We ran r2SCAN on AgSi<sub>2</sub>Bi<sub>3</sub> [Cc] and found that its density of states within about 0.4 eV of the Fermi energy is 0.172 states/eV per atom.
We ran OFR2 on Zr<sub>3</sub>Ti<sub>2</sub>NbN<sub>6</sub> [P3m1] and found that its density of states within about 0.4 eV of the Fermi energy is 0.396 states/eV per atom.
When La<sub>2</sub>CuZn<sub>4</sub>Ga<sub>3</sub> [P-4m2] is calculated with r²SCAN+SOC, the density of states within about 0.4 eV of the Fermi energy is 0.435 states/eV per atom.
When Hf<sub>6</sub>AlAs<sub>2</sub> [P-62m] is calculated with HSE06, the density of states within about 0.4 eV of the Fermi energy is 0.255 states/eV per atom.
We ran LDA on zirconium-site bismuth (BiZr) (site 1 of 3) in Zr<sub>3</sub>MoAl<sub>2</sub>N<sub>2</sub> [P3m1] (1 of 12 replaced) and found that its density of states within about 0.4 eV of the Fermi energy is 0.429 states/eV per atom.
When Ca<sub>2</sub>Pd<sub>2</sub>SnGe<sub>3</sub> [Cm] is calculated with r2SCAN, the density of states within about 0.4 eV of the Fermi energy is 0.317 states/eV per atom and the energy of mixing ΔE<sub>mix</sub> (reference states: CaPdSn<sub>2</sub> and CaPdGe<sub>2</sub>, both in space group Cmcm) is 14.41 meV atom⁻¹.
We ran PBEsol on Mn substituting for Fe in FeNiZn2 [P4mm] (1 in 8) and found that its density of states within about 0.4 eV of the Fermi energy is 0.592 states/eV per atom, its spin polarization near the Fermi level is -10.88 %, its net spin magnetisation per cell is 20.86 Bohr magnetons and its maximum spin magnetic moment on a single atom is 2.586 Bohr magnetons.
When indium-site germanium (GeIn) in Au<sub>2</sub>Zn<sub>2</sub>In [I4/mmm] (1 of 5 replaced) is calculated with r2SCAN, the density of states within about 0.4 eV of the Fermi energy is 0.289 states/eV per atom.
We ran rev-vdW-DF2 on neutral boron at an interstitial site (B<sub>i</sub>) in Ti<sub>5</sub>Se<sub>8</sub> [C2/m] (supercell of 26 atoms) and found that its density of states within about 0.4 eV of the Fermi energy is 0.656 states/eV per atom.
We ran MS-PBEl on Ti5Ta2Nb [Fmm2] and found that its density of states within about 0.4 eV of the Fermi energy is 1.321 states/eV per atom.
When AlSbSe<sub>4</sub> [C2/m] is calculated with optB88-vdW, the density of states within about 0.4 eV of the Fermi energy is 0.517 states/eV per atom.
When La<sub>2</sub>Ir<sub>2</sub>AlGa<sub>2</sub> [Cm] is calculated with PBEsol, the density of states within about 0.4 eV of the Fermi energy is 0.575 states/eV per atom, the shear modulus (VRH average) is 42.54 GPa, the Young's modulus E in the Hill approximation is 112.8 GPa, the highest Γ-point phonon frequency of the simulation cell is 306.2 cm⁻¹, the energy of mixing ΔE<sub>mix</sub> (reference states: La<sub>2</sub>Ir<sub>2</sub>Al<sub>3</sub> and La<sub>2</sub>Ir<sub>2</sub>Ga<sub>3</sub>, both in space group C2/m) is 3.335 meV atom⁻¹ and the isotropic Poisson ratio (VRH) is 0.326.
We ran BLYP on a neutral Cu vacancy (site 3 of 3) in AgCu7 [Cmmm] (32-atom cell) and found that its density of states within about 0.4 eV of the Fermi energy is 0.284 states/eV per atom.
We ran HSE06 on ruthenium-site phosphorus (PRu) in RuO<sub>2</sub> (ruthenium oxide) [P4<sub>2</sub>/mnm] (1 of 8 replaced) and found that its density of states within about 0.4 eV of the Fermi energy is 0.271 states/eV per atom.
When Mg<sub>12</sub>Sc [I4/mmm] is calculated with TASK, the density of states within about 0.4 eV of the Fermi energy is 0.382 states/eV per atom.
When SrAg2Si2 [I4/mmm] is calculated with PBEsol, the density of states within about 0.4 eV of the Fermi energy is 0.304 states/eV per atom.
We ran PBEsol on Ni substituting for Pt (next to 8 Pt and 4 V) in V2Pt3 [I4/mmm] (1 in 15) and found that its density of states within about 0.4 eV of the Fermi energy is 0.815 states/eV per atom.
We ran SOGGA11 on Nb<sub>2</sub>ZrCr [Cmmm] and found that its density of states within about 0.4 eV of the Fermi energy is 1.180 states/eV per atom.
We ran PBEsol on a neutral copper monovacancy (VCu) in AuCu<sub>4</sub>In [F-43m] (supercell of 24 atoms) and found that its density of states within about 0.4 eV of the Fermi energy is 0.339 states/eV per atom.
We ran r2SCAN on Mn3FeZn2Al2 [Fmmm] and found that its density of states within about 0.4 eV of the Fermi energy is 0.488 states/eV per atom, its spin polarization near the Fermi level is -36.41 %, its shear modulus (VRH average) is 74.00 GPa, its Young's modulus E in the Hill approximation is 183.1 GPa, its maximum spin magnetic moment on a single atom is 3.272 Bohr magnetons and its energy of mixing ΔE<sub>mix</sub> (reference states: Fe<sub>2</sub>ZnAl and Mn<sub>2</sub>ZnAl, both in space group P4/mmm) is -8.052 meV atom⁻¹.
When carbon-site germanium (GeC) in Zr<sub>4</sub>RuAlC<sub>2</sub> [P-6m2] (1 of 8 replaced) is calculated with AM05, the density of states within about 0.4 eV of the Fermi energy is 0.580 states/eV per atom.
We ran LDA on Re substituting for Fe (6-fold site) in Fe3O4 [I41/amd] (1 in 12) (remark: doubtful) and found that its density of states within about 0.4 eV of the Fermi energy is 1.035 states/eV per atom, its spin polarization near the Fermi level is -37.62 %, its net spin magnetisation per cell is 41.33 Bohr magnetons and its maximum spin magnetic moment on a single atom is 3.603 Bohr magnetons.
We ran PBEsol on V5Si3 [P63/mcm] and found that its density of states within about 0.4 eV of the Fermi energy is 0.941 states/eV per atom.
When Pd6Ag2B [Fm-3m] is calculated with vdW-DF3-opt2 (remark: doubtful), the density of states within about 0.4 eV of the Fermi energy is 0.529 states/eV per atom.
When Ag4Al3 [Immm] is calculated with PBEsol, the density of states within about 0.4 eV of the Fermi energy is 0.274 states/eV per atom.
When platinum-site manganese (MnPt) (site 3 of 3) in Fe<sub>4</sub>Pt<sub>5</sub>Ni [P4/mmm] (doped with 20% manganese) is calculated with HSE06, the density of states within about 0.4 eV of the Fermi energy is 0.413 states/eV per atom, the spin polarization near the Fermi level is -49.18 %, the net spin magnetisation per cell is 19.67 Bohr magnetons and the maximum spin magnetic moment on a single atom is 3.958 Bohr magnetons.
We ran r2SCAN on a neutral Pt-on-Cu antisite (next to 3 Cu and 9 Pt) in Pt2Cu [P3m1] (36-atom cell) and found that its density of states within about 0.4 eV of the Fermi energy is 0.825 states/eV per atom.
We ran LDA on Ni<sub>2</sub>Cu<sub>13</sub> [P-1] and found that its density of states within about 0.4 eV of the Fermi energy is 0.419 states/eV per atom.
We ran r2SCAN on boron-site aluminum (AlB) in alpha-molybdenum diboride [P6/mmm] (1 of 16 replaced) and found that its density of states within about 0.4 eV of the Fermi energy is 0.460 states/eV per atom.
We ran r²SCAN+SOC on Ge substituting for Au in A15 V3Au [Pm-3n] (1 in 8) and found that its density of states within about 0.4 eV of the Fermi energy is 1.203 states/eV per atom.
When Nb<sub>6</sub>MoMn [Cmmm] is calculated with PBEsol, the density of states within about 0.4 eV of the Fermi energy is 0.891 states/eV per atom.
When Y<sub>2</sub>GaSnGe [Cm] is calculated with optPBE-vdW, the density of states within about 0.4 eV of the Fermi energy is 0.518 states/eV per atom.